Calculated properties

crystal	method	remark	static relative permittivity
amorphous Zr54La25Si21 oxide	r²SCAN	a learned potential made the glass	19.409
amorphous Si44Te56	r²SCAN	a learned potential made the glass	10.797
amorphous Ge13Sb9Te71Se7	r2SCAN+rVV10	a learned potential made the glass	35.4
amorphous 70SiO2-30BaO (mol%)	r²SCAN	a learned potential made the glass	7.484
amorphous 36.4In2O3-36.4MgO-15.2Ga2O3-12.1ZnO (mol%)	r²SCAN	a learned potential made the glass	14.235
amorphous 36.2Al2O3-29SiO2-26.1HfO2-8.7La2O3 (mol%)	r²SCAN	a learned potential made the glass	11.812
amorphous 60.1SnO2-27.3In2O3-12.6Ga2O3 (mol%)	r²SCAN	a learned potential made the glass	14.663
amorphous Al58Mg42 oxide	r²SCAN	a learned potential made the glass	9.423
amorphous Sb24Ge20Se30Te26	r²SCAN	a learned potential made the glass	28.101
amorphous 51.5Al2O3-48.5SrO (mol%)	r²SCAN	a learned potential made the glass	9.674
amorphous Hf53Si47 oxide	r²SCAN	a learned potential made the glass	10.946
amorphous Si48C38H14 (mass density 2.254 g cm⁻³)	r²SCAN	a learned potential made the glass	10.607